Crystal  System  Method  Remark  Initial-state Zn 1s core-level binding energy shift relative to the Zn average in the defect-free film [eV]  Defect-induced initial-state shift in the Zn 1s binding energy of the same atom [eV]
a-InZnO (In:Zn = 1:2)  Zn atom (bonded to 4 O; 2.85 Å from the defect) at an O vacancy (charge +2; the missing O was bonded to 3 Zn; nearest metals Zn at 2.1 Å, Zn at 2.2 Å, Zn at 2.8 Å, Zn at 2.8 Å and Zn at 3.2 Å)  r2SCAN  not checked against measurements; a learned potential made the glass; without the cell's charged background, about 0.2 eV higher per unit of positive charge; with the core hole its sign may differ  0.06  0.24
a-InGaZnO (In:Ga:Zn = 1:3:6)  Zn atom (bonded to 5 O; 3.84 Å from the defect) at an O vacancy with one H 2.3 Å away (charge -1; as H on metal; the missing O was bonded to 1 Ga and 3 Zn; the metals nearest to the vacant site are Ga at 1.5 Å, Zn at 1.7 Å, Zn at 1.7 Å, Zn at 2.6 Å and In at 3.4 Å)  r2SCAN  not checked against measurements; a learned potential made the glass; metals trap two of the electrons, and in HSE06 such forms are almost never as stable as charge +1; without the cell's charged background, about 0.2 eV higher per unit of positive charge; with the core hole its sign may differ  -0.19  -0.06
a-GaZnO (Ga:Zn = 1:2)  Zn atom (bonded to 4 O; 3.78 Å from the defect) at an O vacancy (charge +2; the missing O was bonded to 2 Ga and 1 Zn; nearest metals Zn at 2.8 Å, Ga at 2.9 Å, Ga at 3.0 Å, Zn at 3.0 Å and Ga at 3.3 Å)  r2SCAN  not checked against measurements; a learned potential made the glass; includes a lasting rearrangement of the glass; without the cell's charged background, about 0.2 eV higher per unit of positive charge; with the core hole its sign may differ  -0.01  0.05
a-InZnO (In:Zn = 1:5)  Zn atom (bonded to 4 O; 3.57 Å from the defect) (the higher in shift of 2 such) at an O vacancy (charge 0; the missing O was bonded to 1 In and 3 Zn; nearest metals Zn at 1.7 Å, Zn at 1.7 Å, Zn at 1.7 Å, In at 2.5 Å and In at 3.4 Å)  r2SCAN  not checked against measurements; a learned potential made the glass; with the core hole its sign may differ  0.01  0.04
a-InGaZnO (In:Ga:Zn = 10:1:1)  Zn atom (bonded to 5 O; 3.76 Å from the defect) at an O vacancy holding one H (charge -1; as H on metal; the missing O was bonded to 3 In and 1 Ga; nearest metals In at 1.8 Å, Ga at 1.9 Å, In at 2.4 Å, In at 2.8 Å and In at 3.4 Å)  r2SCAN  not checked against measurements; a learned potential made the glass; it may ionize in a larger cell; metals trap two of the electrons, and in HSE06 such forms are almost never as stable as charge +1; without the cell's charged background, about 0.2 eV higher per unit of positive charge; with the core hole its sign may differ  0.01  -0.12
a-InZnO (In:Zn = 1:3)  Zn atom (bonded to 4 O; 3.46 Å from the defect) at interstitial H (charge -1; as H on metal; nearest metals Zn at 1.5 Å, Zn at 1.8 Å, Zn at 2.1 Å, Zn at 2.7 Å and Zn at 3.1 Å)  r2SCAN  not checked against measurements; a learned potential made the glass; usually not the lowest form at this charge; without the cell's charged background, about 0.2 eV higher per unit of positive charge; with the core hole its sign may differ  -0.13  -0.04
a-GaZnO (Ga:Zn = 1:5)  Zn atom (bonded to 4 O; to 3 O without the defect; 2.53 Å from the defect) at interstitial H (charge -1; as a hydroxyl; nearest metals Zn at 2.4 Å, Zn at 2.5 Å, Zn at 2.5 Å, Zn at 2.6 Å and Ga at 2.8 Å)  r2SCAN  not checked against measurements; a learned potential made the glass; metals trap two of the electrons, and in HSE06 such forms are almost never as stable as charge +1; includes a lasting rearrangement of the glass; without the cell's charged background, about 0.2 eV higher per unit of positive charge; with the core hole its sign may differ  -0.17  -0.29
a-GaZnO (Ga:Zn = 1:1)  Zn atom (bonded to 4 O; 2.37 Å from the defect) at interstitial H (charge +1; as a hydroxyl; nearest metals Zn at 2.4 Å, Zn at 2.4 Å, Zn at 2.4 Å, Zn at 2.7 Å and Ga at 2.7 Å)  r2SCAN  not checked against measurements; a learned potential made the glass; without the cell's charged background, about 0.2 eV higher per unit of positive charge; with the core hole its sign may differ  0.61  0.34
a-InGaZnO (In:Ga:Zn = 4:1:1)  Zn atom (bonded to 4 O; 3.94 Å from the defect) at an O vacancy (charge 0; the missing O was bonded to 2 In and 1 Ga; nearest metals Ga at 1.6 Å, In at 1.8 Å, In at 2.5 Å, In at 3.3 Å and In at 3.5 Å)  r2SCAN  not checked against measurements; a learned potential made the glass; with the core hole its sign may differ  -0.13  -0.03
a-InGaZnO (In:Ga:Zn = 5:1:6)  Zn atom (bonded to 4 O; 2.27 Å from the defect) at interstitial H (charge -1; as a hydroxyl; nearest metals Zn at 2.3 Å, Zn at 2.4 Å, Zn at 2.5 Å, In at 2.9 Å and Zn at 2.9 Å)  r2SCAN  not checked against measurements; a learned potential made the glass; it may ionize in a larger cell; metals trap two of the electrons, and in HSE06 such forms are almost never as stable as charge +1; includes a lasting rearrangement of the glass; without the cell's charged background, about 0.2 eV higher per unit of positive charge; with the core hole its sign may differ  0.13  -0.29
a-InGaZnO (In:Ga:Zn = 3:2:1)  Zn atom (bonded to 5 O; 2.54 Å from the defect) at interstitial H (charge +1; as a hydroxyl; nearest metals Ga at 2.4 Å, Zn at 2.5 Å, Ga at 2.8 Å, Zn at 2.9 Å and Ga at 3.1 Å)  r2SCAN  not checked against measurements; a learned potential made the glass; without the cell's charged background, about 0.2 eV higher per unit of positive charge; with the core hole its sign may differ  -0.01  0.07
a-InGaZnO (In:Ga:Zn = 1:4:1)  Zn atom (bonded to 4 O; to 5 O without the defect; 2.89 Å from the defect) at interstitial H (charge -1; as a hydroxyl; nearest metals Ga at 2.5 Å, Ga at 2.5 Å, Ga at 2.7 Å, Ga at 2.9 Å and Zn at 2.9 Å)  r2SCAN  not checked against measurements; a learned potential made the glass; metals trap two of the electrons, and in HSE06 such forms are almost never as stable as charge +1; includes a lasting rearrangement of the glass; without the cell's charged background, about 0.2 eV higher per unit of positive charge; with the core hole its sign may differ  0.29  -0.01
amorphous In-Ga-Zn oxide (In:Ga:Zn = 2:1:3)  Zn atom (bonded to 4 O; 3.43 Å from the defect) at interstitial H (charge +1; as a hydroxyl; nearest metals Ga at 2.4 Å, In at 2.5 Å, Zn at 2.6 Å, Zn at 2.7 Å and In at 3.2 Å)  r2SCAN  not checked against measurements; a learned potential made the glass; includes a lasting rearrangement of the glass; without the cell's charged background, about 0.2 eV higher per unit of positive charge; with the core hole its sign may differ  -0.36  0.19
a-GaZnO (Ga:Zn = 2:1)  Zn atom (bonded to 4 O; 2.37 Å from the defect) at interstitial H (charge -1; as a hydroxyl; nearest metals Zn at 2.4 Å, Ga at 2.4 Å, Ga at 2.4 Å, Zn at 2.5 Å and Ga at 2.6 Å)  r2SCAN  not checked against measurements; a learned potential made the glass; metals trap two of the electrons; includes a lasting rearrangement of the glass; without the cell's charged background, about 0.2 eV higher per unit of positive charge; with the core hole its sign may differ  0.33  0.91
amorphous InGaZnO4 (cooled at 3 K/ps)  Zn atom (bonded to 5 O; 3.79 Å from the defect) at an O vacancy (charge +2; the missing O was bonded to 2 In, 1 Ga and 1 Zn; nearest metals Zn at 2.3 Å, Ga at 2.3 Å, In at 2.4 Å, In at 2.4 Å and Zn at 3.7 Å)  r2SCAN  not checked against measurements; a learned potential made the glass; without the cell's charged background, about 0.2 eV higher per unit of positive charge; with the core hole its sign may differ  0.28  0.12
a-InGaZnO (In:Ga:Zn = 1:1:4)  Zn atom (with a share of the trapped electrons; neighbours O at 1.95, 2.00 and 2.15 Å; nearest metal In at 2.72 Å; 1.75 Å from the defect) at an O vacancy (charge 0; the missing O was bonded to 2 In and 2 Zn; nearest metals In at 1.5 Å, Zn at 1.8 Å, Zn at 2.2 Å, Ga at 3.0 Å and In at 3.1 Å)  r2SCAN  not checked against measurements; a learned potential made the glass; with the core hole its sign may differ  0.89  0.93